Computed values

With HSE06+SOC, we obtain for InNbO3 (R-3) a undoped Seebeck coefficient with scattering by density of states (900 K) of 832 μV/K.
Calculations on valence-band holes in hexagonal AlGaTe2 (P-6m2) with HSE06+SOC yield a Seebeck coefficient at 900 K (doping 1e+18 per cm³) of 520 μV/K, a Seebeck coefficient at 900 K (doping 1e+19 per cm³) of 329 μV/K and a Seebeck coefficient at 900 K (doping 1e+20 per cm³) of 146 μV/K.
Calculations on orthorhombic MnSmO3 with r2SCAN+U yield a rms displacement at 298 K (Sm, a) of 0.065 Å, a rms displacement at 298 K (Sm, b) of 0.065 Å, a rms displacement at 298 K (Sm, c) of 0.069 Å, a rms displacement at 298 K (Mn, a) of 0.070 Å, a rms displacement at 298 K (Mn, b) of 0.058 Å and a rms displacement at 298 K (Mn, c) of 0.060 Å.
With r2SCAN+rVV10, we obtain for monoclinic SnTiO3 (P2_1/m) (T = 300 K) a median free path (heat carriers) of 15 nm, a median speed (heat carriers) of 2.5 km/s and a median lifetime (heat carriers) of 6.3 ps.
With r²SCAN, we obtain for monoclinic MgCa2TeO6 (C2/m) a strongest infrared line of 682 cm-1, a strongest infrared line's intensity of 747 km/mol, a total infrared intensity of 6577 km/mol and a highest polar longitudinal frequency of 794 cm-1.
With r²SCAN, we obtain for orthorhombic Ag2BaGeS4 (I222) a refractive indices for light polarised (along a) of 2.509, a refractive indices for light polarised (along b) of 2.445 and a refractive indices for light polarised (along c) of 2.322.
With r²SCAN, we obtain for monoclinic AlAgSeS (Cc) (remark: signs depend on the cell's orientation) a Pockels coefficient (r62) of 0.09 pm/V, a Pockels coefficient (r33) of 0.08 pm/V, a Pockels coefficient (r11) of 0.06 pm/V and a Pockels coefficient (r21) of -0.05 pm/V.
With r2SCAN+SOC, we obtain for valence-band holes in monoclinic Ga4InAgTe8 (C2) (remark: The undoped crystal's own electrons and holes change the coefficient by 10 μV/K or more up to 10¹⁸ per cm³ at 600 K and up to 10¹⁹ at 900 K, and the second set's often at heavier doping and lower temperature too. Those values, of which some even have their sign reversed, hang on the gap, and on giving electrons and holes the same relaxation time. r2SCAN usually makes a gap too narrow. HSE06 gives these bands a gap of 0.75 eV) a Seebeck coefficient at 900 K (doping 1e+18 per cm³) of -146 μV/K, a Seebeck coefficient at 900 K (doping 1e+19 per cm³) of 223 μV/K, a Seebeck coefficient at 900 K (doping 1e+20 per cm³) of 252 μV/K and a Seebeck coefficient at 900 K (doping 1e+21 per cm³) of 85 μV/K.